- Zr2Al3C4 (space group P63/mmc, #194), (0001) surface: the study of adsorption in HSE06+D4 (starting from r2SCAN's structures) adsorption energy of Cl by HSE06+D4 -2.58 eV, adsorption energy of NH3 by HSE06+D4 -1.41 eV, adsorption energy of Cl less that of NH3 by HSE06+D4 -1.18 eV
- La2Al17 (space group R-3m, #166), (10-11) surface: the study of adsorption in HSE06+D4 (starting from r2SCAN's structures) adsorption energy of Cl by HSE06+D4 -1.84 eV
- YCu5Al7 (space group Imm2, #44), (001) surface: the study of adsorption in HSE06+D4 (starting from r2SCAN's structures) adsorption energy of Cl by HSE06+D4 -1.89 eV
- Ti5CN4 (space group R-3m), (10-110) surface: the study of adsorption in HSE06+D4 (starting from r2SCAN's structures) adsorption energy of Cl by HSE06+D4 -1.77 eV